Computed values

AlMe3 adsorbed on hydroxylated monoclinic HfO2(-111), with 2.3 terminal OH, 2.3 bridging OH and 2.3 H2O per nm², coverage 0.76 per nm², intact by RPA+rSE@PBEsol//r2SCAN+rVV10 (remark: not checked against measurements; counts from the monomer, though the vapour can be largely dimers; a bond of the surface opens) -> adsorption energy (negative if bound) -1.54 eV
surface-bound SiHCl3 on silicon-terminated TaSi2(10-12) by r2SCAN+rVV10//rev-vdW-DF2 (remark: the same calculation in rev-vdW-DF2 missed its lab check; some starts fell apart, so it may be short-lived) -> adsorption energy E_ads (negative = bound) -0.41 eV, E_f [HCl(g)/SiH4(g)/H2(g) reference] -2.95 eV